Simulation summary

Formula & Space group & System & Theory & Remark & DOS near E$_{F}$ (about ±0.4 eV) [states/eV per atom] \\
\hline
Pt$_{2}$CuAl & No. 123 & silicon substituting for aluminum ($\mathrm{Si_{Al}}$), x_Si = 12.5% & BEEF-vdW & doubtful: the k-mesh, or the interpolation on it, may be too coarse & 0.216 \\